Calculated properties

Calculations on gaseous Ru(CO) (name: carbonylruthenium) with binary-encounter-Bethe (BEB) theory on Hartree-Fock orbitals with an ωB97M-V threshold (remark: not checked against measurements; Hartree-Fock's electronic state may differ from DFT's) yield a maximum total electron ionization cross section σ_max of 9.38 Å² and an incident electron energy at maximum ionization cross section of 78 eV.